DFT results

Formula	Case	Method	Remark	Fermi contact coupling A_iso of ¹⁷O [MHz]	Principal ¹⁷O hyperfine coupling constant of smallest magnitude [MHz]	Intermediate-magnitude principal component of the oxygen-17 hyperfine interaction [MHz]	Largest-magnitude principal component of the oxygen-17 hyperfine interaction [MHz]
InGaZnO4 (amorphous, low density, 5.53 g/cm³)	O atom (neighbours In at 2.07 Å (which has 4 O), In at 2.13 Å (5 O), In at 2.13 Å (5 O); 2.58 Å from the defect) at an O vacancy holding one H (charge 0; as H on metal; the missing O was bonded to 3 In and 1 Ga; nearest metals In at 1.9 Å, Zn at 2.1 Å, In at 2.3 Å, Ga at 3.0 Å and Ga at 3.5 Å)	DFT (r2SCAN)	not checked against measurements; a learned potential made the glass; this form is never the stable one in HSE06	-94.0	-83.0	-84.0	-115
amorphous ternary oxide containing gallium and zinc in a mole ratio of 1 to 1	O atom (neighbours Ga at 1.85 Å (which has 4 O), Ga at 1.86 Å (4 O), Ga at 1.88 Å (4 O); H at 2.22 Å; 2.22 Å from the defect) at interstitial H (charge 0; as H on metal; nearest metals Zn at 1.8 Å, Ga at 2.6 Å, Ga at 2.7 Å, Ga at 2.8 Å and Ga at 2.9 Å)	DFT (r2SCAN)	a learned potential made the glass; this form is never the stable one in HSE06	-30.7	-18.8	-18.9	-54.3
amorphous 10:1:1 indium-gallium-zinc oxide	O atom (neighbours Ga at 1.91 Å (which has 4 O), In at 2.12 Å (5 O), In at 2.19 Å (5 O); H at 2.20 Å; 2.2 Å from the defect) at interstitial H (charge 0; as H on metal; nearest metals Zn at 1.7 Å, In at 2.2 Å, In at 2.8 Å, In at 3.0 Å and Ga at 3.2 Å)	HSE06 on r2SCAN geometries	a learned potential made the glass; the structure isn't a minimum in HSE06; this form is never the stable one in HSE06	-51.0	-24.0	-26.0	-103
amorphous ternary oxide containing indium and gallium in a mole ratio of 1 to 5	O atom (neighbours Ga at 1.83 Å (which has 3 O), Ga at 1.84 Å (4 O), In at 2.16 Å (5 O); 3.55 Å from the defect) at an O vacancy holding one H (charge 0; as H on metal; the missing O was bonded to 3 Ga; nearest metals Ga at 1.8 Å, Ga at 2.0 Å, Ga at 2.7 Å, Ga at 3.1 Å and Ga at 3.4 Å)	LAK on r2SCAN geometries	not checked against measurements; a learned potential made the glass; this form is never the stable one in HSE06	-87.0	-75.0	-75.0	-112
amorphous In-Ga-Zn oxide (In:Ga:Zn = 1:1:2)	O atom (neighbours In at 2.07 Å (which has 3 O), In at 2.08 Å (6 O), In at 2.13 Å (6 O); 3.4 Å from the defect) at an O vacancy holding one H (charge 0; as H on metal; the missing O was bonded to 3 In and 1 Zn; nearest metals Zn at 1.9 Å, In at 2.2 Å, In at 2.8 Å, In at 3.4 Å and Zn at 3.8 Å)	HSE06 on r2SCAN geometries	not checked against measurements; a learned potential made the glass; this form is never the stable one in HSE06	-61.4	-43.5	-44.3	-96.5
amorphous 1:3:6 indium-gallium-zinc oxide	O atom (neighbours Zn at 1.93 Å (which has 3 O), Zn at 1.97 Å (4 O), Zn at 2.02 Å (4 O), Zn at 2.16 Å (4 O); 5.0 Å from the defect) at an O vacancy holding one H (charge 0; as H on metal; the missing O was bonded to 1 Ga and 3 Zn; nearest metals Ga at 1.8 Å, Zn at 2.0 Å, Zn at 2.0 Å, Zn at 2.6 Å and In at 3.3 Å)	HSE06 on r2SCAN geometries	not checked against measurements; a learned potential made the glass; this form is never the stable one in HSE06	-60.0	-48.6	-48.7	-82.8
amorphous Ga-Zn oxide (Ga:Zn = 5:1)	O atom (neighbours Ga at 1.89 Å (which has 4 O), Ga at 1.90 Å (4 O), Ga at 2.10 Å (4 O); 3.03 Å from the defect) at an O vacancy (charge +1; the missing O was bonded to 3 Ga; nearest metals Ga at 1.5 Å, Ga at 1.9 Å, Ga at 2.2 Å, Ga at 3.2 Å and Ga at 3.6 Å)	DFT (r2SCAN)	not checked against measurements; a learned potential made the glass; this form is never the stable one in HSE06	-81.0	-69.0	-69.0	-104
amorphous In-Zn oxide (In:Zn = 1:3)	O atom (neighbours Zn at 1.90 Å (which has 3 O), Zn at 1.95 Å (4 O), In at 2.08 Å (5 O); 2.34 Å from the defect) at interstitial H (charge 0; as H on metal; nearest metals Zn at 1.7 Å, Zn at 1.9 Å, In at 2.1 Å, In at 2.7 Å and Zn at 3.1 Å)	HSE06 on r2SCAN geometries	a learned potential made the glass; the structure isn't a minimum in HSE06; this form is never the stable one in HSE06	-26.0	-6.9	-7.4	-63.6